DFT results

ordered MnAl0.5Ga2.5 [No. 21] by BLYP (remark: doubtful: it includes the strain energy of another functional's geometry) -> energy of mixing from MnAl3 and MnGa3 in the I4/mmm structure 0.432 meV/atom
ordered MnAl2.5Ga0.5 [No. 65] by PBEsol -> energy of mixing from MnAl3 and MnGa3 in the I4/mmm structure -9.672 meV/atom, Poisson's ratio (Hill average) 0.240, longitudinal speed of sound in a polycrystal 6.944 km/s, transverse speed of sound in a polycrystal 4.062 km/s, elastic Debye temperature 559.9 K